crystal & functional & remark & work of interfacial separation [J/m^2] \\
\hline
Heusler Co₂FeSi (110) on a tetragonal BaTiO₃ (110) substrate & r2SCAN+rVV10 & this method failed a lab check: work of separation & 1.38 \\